{"formula": "ordered In0.5Al0.5P", "sg": "P-4m2", "case": "C-on-P substitution", "xc": "r2SCAN", "carbon Bader net charge at a total defect charge of -1 [e]": -2.17}
{"formula": "monoclinic Ga2O3", "case": "C-on-O substitution, 4i site, CN = 3 (Ga), mean d = 1.87 Å", "xc": "r2SCAN", "carbon Bader net charge at a total defect charge of +6 [e]": 2.40}